First-principles data

[HSE06] zinc blende BP (F4̄3m), Sn substitutional on B, charge state +1 (remark: from a small supercell, whose images affect the defect strongly): Sn–P interatomic distance (4 closest P neighbours) = 2.31 Å, force constant k of the Sn–P stretch (4 nearest P atoms) = 16.6 eV/Å²
[HSE06] B3 AlP, Sn substitutional on Al, charge state +1: Sn–P interatomic distance (4 closest P neighbours) = 2.49 Å, force constant k of the Sn–P stretch (4 nearest P atoms) = 7.7 eV/Å²